{"formula": "BaFGe", "sg": "R-3m", "xc": "PBEsol", "density of states within about 0.2 eV of the Fermi energy [states/eV per atom]": 0.117}